First-principles data

r2SCAN ΔSCF on HSE06 geometries run on heterostructure of SiO2 on 4H-SiC with (11-20) substrate orientation, C atom (bonded to 1 C at 1.57 Å and 3 Si at 1.91 to 1.96 Å; 1.7 Å from the defect's centre; 5.2 Å into the 4H-SiC from the interface) at a Si vacancy (charge +1; spin moment 1 μB; 5.3 Å into the 4H-SiC from the interface) in a stack (remark: atoms' shifts narrowly missed their lab check; one small model of the interface; the mean of any spin-split line; atoms move off their sites) finished: ΔBE (C 1s, same atom, with defect minus without) = 1.10 eV
PBEsol on HSE06 geometries run on HfSiO4 (I41/amd), Ti on Hf's site, charge -1, spin 1/2, about D2d symmetry, nucleus: Ti with 8 O at 2.12 to 2.27 Å, part of the defect and with the most spin finished: net spin within the atom's Voronoi cell = 0.894 electrons
optB88-vdW//rev-vdW-DF2 run on SiH3SiH2SiH2 adsorbed on Si-terminated tetragonal WSi2(112) precovered with 14.5 F per nm², 1.24 nm² cell (remark: the same calculation in rev-vdW-DF2 missed its lab check on clean surfaces; the surface itself rearranges; the layer rearranges into a higher form than its reference, and a lower one may exist; the layer has a lower arrangement that the search missed; may include a further rebuilding of the surface) finished: formation energy with SiH4(g) and H2(g) as reference states = -0.33 eV, coverage-induced change in adsorption energy from the clean surface (positive if weaker) = 0.77 eV
HSE06 run on wurtzite zinc monoxide (P6_3mc), selenium substituting for oxygen, overall spin moment 0 μB when the defect charge is +2, 1 μB when it is +1 (remark: one vibration describes it poorly; from an extrapolated curve; such barriers missed their lab check, and real ones can be far lower) finished: classical activation energy for electron capture at charge +2, from the CC diagram = 0.01 eV, Marcus barrier for electron capture in charge state +2 = 0.02 eV, hole capture barrier from Marcus theory (initial charge state +1) = 0.33 eV
RPBE run on B diffusion along the symmetric tilt grain boundary of hcp Ru with boundary plane (11-24) and tilt axis [1-100] (remark: the same calculation in r2SCAN missed its lab check) finished: substitutional boron energy relative to the most stable boron state there = 1.40 eV, excess energy of B on an interstitial site over the most favorable B configuration there = 0.00 eV
LDA on r2SCAN+rVV10 geometries run on unsupported 8-cation-layer Hf0.5Zr0.5O2 (112) slab cleaved from the tetragonal P42/nmc phase, orientation given in the axes of a 3.6 × 3.6 × 5.2 Å cell, Hf planes alternating with Zr planes, 2 H2O per surface, in-plane cell area 37 Å² (remark: not checked against measurements; it may have no barrier to the lower form; only metastable) finished: E_rel w.r.t. monoclinic P21/c bulk and H2O(g) at 0 K = 118.0 meV per cation
r2SCAN+rVV10 on rev-vdW-DF2 geometries run on adsorbate-free rutile-type SnO2(110), ordered monolayer of the phosphonic acid C12H27O3P (R-PO(OH)2 → RPO3H* + H*, R = dodecyl, H* on a surface anion), surface density 2.33 molecules per nm², 1 in each cell (remark: not checked against measurements; sensitive to the slab's thickness; protons moved, so the layer isn't quite the equation's product) finished: monolayer formation energy per molecule from the uncoated substrate and the vapor (negative values favorable) = -5.13 eV
one-shot HSE06 on r2SCAN+rVV10 orbitals and geometries run on a free-standing (111) film of 6 cation layers cut from monoclinic (P21/c) ZrO2, bare, doped with 1 Si for Zr per 49 Å² cell, dopants in the outermost cation layer (remark: the same calculation in r2SCAN+rVV10 missed its lab check) finished: dopant segregation energy referenced to the film's central layers (negative when segregation is favoured) = -1.665 eV per Si
HSE06 run on alpha-quartz SiO2 (P3221), As on Si's site next to S on O's site, charge 0, spin 1/2, about C1 symmetry, nucleus: S with 1 Si at 2.07 Å and 1 As at 2.34 Å, part of the defect and with the most spin (remark: the isotropic part lacks core polarization) finished: smallest-magnitude principal component of A(³³S) = -31.6 MHz, principal component of A(³³S) with the second-largest magnitude = -32.2 MHz, ³³S HFC tensor principal component (largest in magnitude) = 116 MHz
r2SCAN+rVV10//rev-vdW-DF2 run on the reaction Ni(CH2CHCH2)(Cp)* → Ni(cyclo[CCHCHCHCH])(CH2CHCH2)* + H* on Ni/Si-terminated NiSi(010) (axes b < a < c) (remark: the same calculation in rev-vdW-DF2 missed its lab check; the barrier may be far too high, as the path may not begin at the reactant's lowest pose) finished: activation barrier relative to the adsorbed reactant = 1.31 eV, TS energy vs. gas-phase reactant = -1.78 eV
LDA + Kubo-Greenwood on PBEsol geometries run on cubic iridium (Fm-3m), fluorine atoms randomly occupying iridium lattice sites, c = 12.0/100 per lattice site, no phonons, direction-averaged (remark: the lattice partly rebuilt itself on relaxing) finished: residual resistivity ρ0 = 54.3 μΩ-cm, residual electrical resistivity normalized by defect concentration = 4.5 μΩ cm per % of sites
r2SCAN+rVV10 run on glassy As2Se3, reaction As-Se + HF → As-F + H-Se of one molecule with one As-Se bond, for cleavage of one 2.41 Å bond selected for a low transition-state energy, where the attacked As has 3 Se neighbors and the departing Se has 2 As neighbors, with an As–Se–As angle of 89° (remark: a learned potential made the glass) finished: ΔZPE of the pre-reaction complex (vs. free molecule + bare glass) = 0.05 eV, ZPE of the transition state minus that of the free gas and the empty glass = -0.07 eV, zero-point energy correction to the reaction energy (relative to the free gas and the empty glass) = 0.00 eV
LC-ωPBE-D3(BJ)/SMD//B3LYP-D4 run on Si-C bond-breaking step in wet etching of low-k SiCOH (modeled by the Si(OH)3-CH3 cluster) by aqueous OH⁻, extra explicit waters: 4, etchant: 1 M, mechanism: associative (remark: this method missed its lab check; B3LYP-D4 and ωB97M-V disagree, so the saddle may be misplaced) finished: overall free-energy barrier ΔG‡ (25 °C, largest climb from the reactants or any earlier minimum) = 147.1 kJ/mol, base-10 logarithm of the per-bond Eyring rate in s⁻¹ at 25 °C and an etchant concentration of 1 mol L⁻¹ = -13.0
optB88-vdW//rev-vdW-DF2 run on AlH(CH3)2 adsorbed on a RuAl(100) slab, Al-terminated and precovered with 2.5 EtCp per nm², supercell area of 1.61 nm² (remark: the same calculation in rev-vdW-DF2 missed its lab check on clean surfaces; the layer rearranges into a higher form than its reference, and a lower one may exist; the search may have missed a lower arrangement of the layer) finished: adsorption energy ΔE_ads (exothermic negative) = -1.25 eV
r2SCAN ΔSCF on r2SCAN+rVV10 geometries run on bare hexagonal La2O3(0001) surface, Mo atom (bonded to 2 O and 2 Cl, and to O of the surface) of intact adsorbed MoO2Cl2, adsorbed at an areal density of 0.83/nm² (remark: not checked against measurements; less sure for a transition metal in a compound) finished: Mo 3d5/2 core-level shift in the initial-state approximation, referenced to Mo with 2 O and 2 Cl bonded neighbours in gaseous MoO2Cl2 = -0.96 eV
rev-vdW-DF2 run on CH3CH(CH3)CH3 on the θ-CuAl2(101) surface terminated by Al and Cu (remark: this method missed its lab check on binding energies) finished: harmonic Gibbs free energy of adsorption at 10 Pa and 200 °C = 0.74 eV, harmonic Gibbs free energy of adsorption at 10 Pa and 300 °C = 0.96 eV, harmonic Gibbs free energy of adsorption at 10 Pa and 400 °C = 1.17 eV
LAK on r2SCAN geometries run on Ga-Zn-O in the amorphous phase (Ga:Zn at. ratio 5:1), O atom (bonded to 1 Ga and 2 Zn; to 2 Ga and 2 Zn without the defect; 2.65 Å from the defect) at an O vacancy (charge +2; the missing O was bonded to 3 Ga and 1 Zn; nearest metals Ga at 1.9 Å, Ga at 2.3 Å, Zn at 2.5 Å, Ga at 2.8 Å and Ga at 3.0 Å) (remark: such values missed their lab check; a learned potential made the glass; includes a lasting rearrangement of the glass) finished: ¹⁷O C_Q = 5.11 MHz
HSE06 on r2SCAN geometries run on Ga-Zn-O in the amorphous phase (Ga:Zn at. ratio 1:5), H atom (of a hydroxyl; nearest O at 0.977 and 1.90 Å; its O has Zn at 2.01 Å (which has 4 O), Zn at 2.01 Å (4 O), Zn at 2.04 Å (4 O)) at interstitial H (charge +1; as a hydroxyl; nearest metals Zn at 2.4 Å, Zn at 2.5 Å, Zn at 2.6 Å, Zn at 2.6 Å and Ga at 2.8 Å) (remark: such values missed their lab check, which had only other elements; a learned potential made the glass) finished: ²H QCC (C_Q) = 0.256 MHz, EFG asymmetry parameter η = 0.02
r2SCAN run on diamond-structure Ge (Fd-3m) in which Se replaces 0.781% of the atoms (N_Se = 3.4×10²⁰ cm⁻³), periodic neutral impurities, r2SCAN lattice of the undoped host, spin-orbit coupling neglected, conduction band minimum taken at the L point (remark: not checked against measurements; its carriers are neither clearly free nor bound) finished: Γ-valley offset from the conduction band edge in the undoped material = -0.062 eV, conduction valley shift (EΓ − Ec)_doped − (EΓ − Ec)_undoped = -0.011 eV, energy of the Δ valley (0.81 of the way from Γ to X) above the conduction band minimum in the undoped host = 0.346 eV
r2SCAN run on amorphous InGaZnO4 of low density (5.24 g/cm³), O atom (neighbours Zn at 2.06 Å (which has 4 O), Ga at 2.09 Å (5 O), In at 2.15 Å (3 O), In at 2.19 Å (5 O); 4.33 Å from the defect) at an O vacancy holding one H (charge 0; as H on metal; the missing O was bonded to 2 In and 1 Ga; nearest metals Ga at 1.9 Å, In at 2.3 Å, In at 2.4 Å, In at 2.9 Å and Ga at 3.2 Å) (remark: a learned potential made the glass; this form is never the stable one in HSE06) finished: s-channel spin population in the atom's projector augmented-wave sphere = 0.011 electrons, p spin population ρp inside the atom's PAW sphere = 0.059 electrons
HSE06-D3(BJ)//r2SCAN+rVV10 with a ωB97M-V cluster correction run on hydrogen-terminated germanium (111) with one Ge-H bond per top-layer atom, etch step (*Ge)GeH3 + H2O(g) → *GeH + GeH3(OH)(g) (H2O breaking the last Ge-Ge back bond), cell area 1.25 nm² (remark: not checked against measurements) finished: E_ads of the reactant (negative if bound) = -0.14 eV, E(separated products) − E(separated reactants) = 0.55 eV, ΔE (separated reactants → adsorbed products) = 0.27 eV, E_des of the gaseous product = 0.28 eV
optB88-vdW//rev-vdW-DF2 run on reaction SiH3Cl* → SiH3* + Cl* on Ni-terminated δ-Ni2Si(100) (axes b < a < c) precovered with 5.7 Cl per nm², supercell area of 1.05 nm² (remark: the same calculation in rev-vdW-DF2 missed its lab check on clean surfaces' barriers; the barrier may be too high, as the path starts above the reactants' lowest state) finished: reverse activation barrier from the separately adsorbed products = 0.42 eV, TS energy vs. gas-phase reactant = -0.98 eV, transition-state energy relative to that on the clean surface, both referenced to the gas phase = 0.08 eV
binary-encounter-Bethe (BEB) theory on G0W0 levels//ωB97X-D3(BJ) run on gaseous Ga(CF3), name: (trifluoromethyl)gallium (remark: not checked against measurements) finished: total cross section for ionization by electron impact at 10 eV = 0.0997 Å², total cross section for ionization by electron impact at 12 eV = 0.361 Å², total cross section for ionization by electron impact at 15 eV = 0.800 Å², total cross section for ionization by electron impact at 20 eV = 2.10 Å², total cross section for ionization by electron impact at 30 eV = 4.52 Å², total cross section for ionization by electron impact at 50 eV = 7.09 Å²
LC-ωPBE-D3(BJ)/SMD//B3LYP-D4 run on the aqueous cleavage of the Si-N bond of Si(CH3)3-NHSiH3 (a cluster model of SiCN) by HF with H3PO4, 3 further explicit waters, etchant at 1 mol/L, its parts already together, direct path with no adduct (remark: this method missed its lab check; a lower path may exist; ωB97M-V's Si-N barriers are far below those from measured etch rates) finished: overall free-energy barrier ΔG‡ (25 °C, largest climb from the reactants or any earlier minimum) = 34.5 kJ/mol, log10 of the Eyring rate constant per bond (s⁻¹) at 25 °C and 1 M preassociated etchant = 6.7
r2SCAN+rVV10 run on Si2H6 on the bare (111) surface of bixbyite In2O3, adsorbed without dissociation, 0.56/nm² (remark: at best metastable, as a reacted form is lower in r2SCAN+rVV10) finished: E_vac(after adsorption) − E_vac(before adsorption) = -0.10 eV
PBEsol ΔSCF on r2SCAN+rVV10 geometries run on hydroxylated m-HfO2(-111) termination (per nm²: 2.3 terminal OH, 2.3 μ-OH, 2.3 H2O), Xe atom (no bond to the surface) of reacted XeF2 (split into Xe (with no bond to the surface) and 2 × F (on Hf)), adsorbed at an areal density of 0.76/nm² (remark: its lab check passed, but had no case like this; other products may be lower) finished: Xe 3d5/2 binding energy (referenced to the vacuum level of the adsorbate-free surface, calibrated to one measured line) = 675.52 eV
r2SCAN with semicore states run on In-Zn-O in the amorphous phase (In:Zn at. ratio 1:2), In atom (bonded to 5 O at 2.05 to 2.39 Å), non-defective cell, melt-quench realization 6 (remark: such values missed their lab check, which had only other elements; a learned potential made the glass) finished: QCC C_Q for In-115 = 283 MHz
r2SCAN run on a-InGaZnO (In:Ga:Zn = 1:2:1), O atom (bonded to 1 In, 2 Ga and 1 Zn; 3.22 Å from the defect) at an O vacancy holding one H (charge +1; as H on metal; the missing O was bonded to 1 In and 2 Ga; nearest metals Ga at 1.7 Å, In at 2.7 Å, Ga at 2.9 Å, Ga at 3.0 Å and Zn at 3.1 Å) (remark: not checked against measurements; a learned potential made the glass; without the cell's charged background, about 0.2 eV higher per unit of positive charge; with the core hole its sign may differ) finished: initial-state O 1s core-level binding energy shift relative to the O average in the defect-free film = 0.71 eV, O 1s binding energy shift in the initial-state approximation, relative to the same atom without the defect = -0.09 eV
r2SCAN+rVV10 run on Ga2O3 analogue of monolayer α-In2Se3, uniform polarization reversal, lattice kept fixed, initial structure has the fourfold metal at the bottom and the sixfold at the top, s = all-atom arc length along the path (remark: not checked against measurements) finished: middle anion height relative to the mean metal height, up positive, at s = 1.87 Å = 0.00 angstrom
B3LYP-D4/C-PCM run on intermediate minimum on the reaction profile for Al–N scission by the F⁻ anion in the water-solvated AlN model cluster Al(OH)F(H2O)-NHAl(OH)2(H2O), 3 further explicit waters, etchant at 1 mol/L, a path on which the metal first binds the new group; at this point: with the bond whole and a new group other than water on the metal finished: aluminum–nitrogen separation along the bond to the leaving group = 1.934 angstrom
harmonic transition-state theory on optB88-vdW//rev-vdW-DF2 run on elementary step TiCl4(ads) + H(ads) → TiCl3(ads) + HCl(ads) on C54-TiSi2(111) (Si termination) precovered with 17.6 H nm⁻², supercell area of 1.36 nm² (remark: the same calculation in rev-vdW-DF2 missed its lab check on clean surfaces' barriers; the surface itself rearranges; the layer has a lower arrangement that the search missed; the barrier may be too high, as the path starts above the reactants' lowest state; the layer rearranges into a higher form than its reference, and a lower one may exist; the search may have missed a lower arrangement of the layer; may include a further rebuilding of the surface; may be too fast, as any rise to the separated fragments isn't counted) finished: log10 of the forward rate constant in s⁻¹ at 200 °C, per site at unit coverages = -7.9, log10 of the forward rate constant in s⁻¹ at 300 °C, per site at unit coverages = -4.2, log10 of the forward rate constant in s⁻¹ at 400 °C, per site at unit coverages = -1.6
r2SCAN run on Nb4N3 (I4/mmm), Cl trapped at a vacancy of N, the lowest of the inequivalent N sites, Cl next to 6 Nb and 8 N, including the vacancy's formation, Cl taken from HCl with release of H2, removed N referred to the pure element (remark: not checked against measurements) finished: heat of solution without zero-point correction = 5.11 eV, zero-point-corrected energy of solution ΔE_sol = 5.12 eV